First-principles data

When one Kr atom in amorphous MgAl2O4 (at one cell's lowest site, centred 2.56 Å from the nearest atom of the undisturbed glass, closest contact Kr to O 2.85 Å) is calculated with rev-vdW-DF2 on r2SCAN+rVV10 geometries (remark: not checked against measurements; a learned potential made the glass), the energy of solution from the gas phase (negative if energetically favourable) is 1.05 eV. When a substitutional Rh impurity at the N site in NbN (space group P-6m2, no. 187) is calculated with optB86b-vdW on r2SCAN geometries (remark: not checked against measurements), the defect formation energy of dissolved Rh, chemical potentials set by bulk Rh and N₂ is 8.77 eV. When a substitutional Pt impurity at the vanadium site in V₂AlC (space group P6₃/mmc, no. 194) is calculated with optB86b-vdW on r2SCAN geometries (remark: not checked against measurements), the solution energy of Pt relative to bulk Pt and bulk V is 1.77 eV. When an Ga atom inserted into amorphous Ta₃N₅ (charge state q = +3, electron chemical potential at midgap, average over the cells' most stable sites) is calculated with DD-PBE0 on r2SCAN geometries (remark: not checked against measurements; a learned potential made the glass), the solution energy relative to a free Ga atom is -4.50 eV. When Fe at an interstitial site in Pd₂Si (space group P-62m, no. 189) is calculated with PBEsol on r2SCAN geometries (remark: not checked against measurements), the dissolution energy of Fe, referenced to bulk Fe is 1.12 eV. When Os at an interstitial site in HfN (space group Fm-3m, no. 225) is calculated with RPBE on r2SCAN geometries (remark: not checked against measurements; it pushes an atom of N off its site), the dissolution energy of Os, referenced to bulk Os is 9.83 eV. We ran r2SCAN meta-GGA on a substitutional Sn impurity at the P site in MoP (space group P-6m2, no. 187) (remark: not checked against measurements) and found that its solution energy of Sn relative to bulk Sn and bulk P is 3.15 eV. When S trapped at a vacancy in Ni (space group Fm-3m) (ferromagnetic, S next to 12 Ni, including the vacancy's formation, S taken from H2S with release of H2) is calculated with RPBE (remark: not checked against measurements), the E_sol (no ZPE) is 0.93 eV and the E_sol (with ZPE) is 0.82 eV. When an Rh atom inserted into amorphous AlN (q = 0, ensemble mean over amorphous models, lowest-energy site in each) is calculated with HSE06 on r2SCAN geometries (remark: not checked against measurements; a learned potential made the glass), the solution energy relative to a free Rh atom is -3.14 eV. We ran r2SCAN meta-GGA on an Au atom inserted into amorphous Ta₃₉Al₁₄N₄₇ (inserted into the largest voids, then relaxed, average over sites) (remark: not checked against measurements; a learned potential made the glass) and found that its dissolution energy relative to bulk Au is 1.95 eV. When the bound P–vacancy pair, with the vacancy on the Si site, in TiSi (space group Pnma, no. 62) (vacancy creation plus P insertion beside 2 Si and 7 Ti, PH₃ dissociating to supply P and give off H₂, removed Si at the pure element's chemical potential) is calculated with r2SCAN+rVV10 on rescaled r2SCAN geometries (remark: not checked against measurements), the E_sol (no ZPE) is -0.66 eV and the solution energy E_sol with r²SCAN ZPE is -0.84 eV. When a substitutional La impurity at the Ti site in RuTi (space group Pm-3m, no. 221) (chemical potentials bounded by the elemental phases or spontaneous vacancy formation, competing compounds not considered) is calculated with r2SCAN meta-GGA (remark: not checked against measurements), the solution energy of La under Ru-rich conditions, relative to bulk La is 2.25 eV and the solution energy of La under Ti-rich conditions, relative to bulk La is 3.95 eV.